Computed values

With BEEF-vdW, we obtain for TiMnO4 (space group P21/c) a magnetic moment of 0.00 μB per atom.
Calculations on tetragonal MnPt3Ni4 (space group P4/mmm) (ε_biax = -1% in the (001) plane) with HSE06 (remark: not the ground state) yield a magnetic moment of 1.10 μB per atom.
Calculations on monoclinic Mn3FeB3C (space group Pm) (ε_biax = +0.8% in the (001) plane) with TASK yield a magnetic moment of 1.20 μB per atom.
With HSE06, we obtain for cubic VS (space group Fm-3m) (remark: not the ground state) a magnetic moment of 1.50 μB per atom.
Calculations on W3VSe8 (space group P-6m2) (+1.6% biaxial strain in the (10-10) plane, other dimensions held) with MS0 yield a magnetic moment of 0.08 μB per atom.
Calculations on trigonal Fe2Mn (space group P-3m1) with PBEsol+SOC yield a magnetic moment of 1.60 μB per atom.
Calculations on cubic Mn2CuGa (space group F-43m) with LDA yield a magnetic moment of 0.07 μB per atom.
Calculations on orthorhombic MnFe3PtCo (space group Pmm2) (same cell size and shape as MnFe3PtPd) with HSE06 yield a magnetic moment of 2.56 μB per atom.
Calculations on NiCu (space group P3m1) (at 2 GPa) with LDA yield a magnetic moment of 0.17 μB per atom.
With LDA+U+SOC, we obtain for a two-dimensional structure of PuI3 a magnetic moment of 1.13 μB per atom.
Calculations on MnRh2In (space group P4/mmm) (-1% biaxial strain in the (001) plane) with optB86b-vdW yield a magnetic moment of 1.08 μB per atom.
Calculations on cubic NiO (space group Fm-3m) (ε_biax = +0.8% in the (001) plane) with HSEsol (remark: not the ground state) yield a magnetic moment of 1.00 μB per atom.
Calculations on hexagonal VNiSi (space group P-62m) with r2SCAN (remark: not the ground state) yield a magnetic moment of 0.51 μB per atom.
Calculations on tetragonal Rh5Co (space group P4/mmm) with AM05 yield a magnetic moment of 0.00 μB per atom.
With PBEsol, we obtain for tetragonal Ir2Co4PtGeSi4 (space group I4mm) a magnetic moment of 0.14 μB per atom.
Measurements on Co0.25Ni0.75 (alloy, Fm-3m) find a saturation moment per atom of 0.89 μB. With PBEsol, we obtain for L12 CoNi3 (space group Pm-3m) (remark: doubtful) a magnetic moment of 0.87 μB per atom.
Calculations on tetragonal MnMo7 (space group P4/mmm) with r2SCAN yield a magnetic moment of 0.29 μB per atom.
Calculations on Cr4AgCdSe8 (space group F-43m) with PBEsol yield a magnetic moment of 0.79 μB per atom.
With r2SCAN, we obtain for tetragonal GdScSi (space group I4/mmm) a magnetic moment of 2.69 μB per atom.
Calculations on tetragonal Mn2Co5Pt (space group P4mm) (+3% (110) biaxial strain, out-of-plane dimension fixed) with r2SCAN yield a magnetic moment of 2.12 μB per atom.
Calculations on trigonal KMnVF6 (space group P312) (ε_biax = -1% in the (0001) plane) with LDA+U yield a magnetic moment of 0.78 μB per atom.
Calculations on triclinic Ni3As2O8 (space group P-1) with r2SCAN+rVV10 yield a magnetic moment of 0.46 μB per atom.
With r2SCAN+rVV10, we obtain for trigonal Hf2VS2Se4 (space group P-3m1) (+1.6% strain applied along the [0001] axis) a magnetic moment of 0.12 μB per atom.
With r2SCAN, we obtain for Y2Mo2O7 (space group Fd-3m) (+1.6% uniaxial strain along [001]) a magnetic moment of 0.36 μB per atom.